Computed values

Calculations on a neutral Sn-on-Ge antisite (Sn_{Ge}) (site 1 of 3) in monoclinic SnGe₃Si₂N₈ [Pm] (vs. pure elements, 42 atoms/cell) with LDA (remark: doubtful: it includes the strain energy of another functional's geometry) yield a formation energy of 0.71 eV.
Calculations on a neutral Zr-on-Sn antisite (Zr_{Sn}) in tetragonal Ba₃ZrSn₂O₉ [P4/mmm] (vs. pure elements, 30 atoms/cell) with PBEsol yield a formation energy of -5.63 eV.